SrGaSiH (space group P3m1) (+2.4% biaxial strain in the (10-10) plane, other dimensions held) was studied in GW (G0W0@HSE06), where its calculated energy gap equals 1.12 eV.
BaAu2Ge (space group P63/mmc) was studied in DFT-PBEsol, where its calculated energy gap equals 0.00 eV.